DFT results

Within TASK, orthorhombic Al2AsGa2Sb3 (Pmm2, #25) is found to have a mean electron mass of 0.14 electron masses.